DFT results

a free-standing (101) film of 8 cation layers cut from polar orthorhombic (Pca21) ZrO2, polar axis c, with 4 H2O taken up on each face and 1 × (H⁺ taken off on the positive face and H⁺ added on the negative face) per 37 Å² cell / one-shot HSE06 on r²SCAN+rVV10 orbitals and geometries (remark: not checked against measurements; the bare film is only metastable) / change in total energy per cell when the adsorbate-free film takes up H2O (negative if stabilizing) -9.633 eV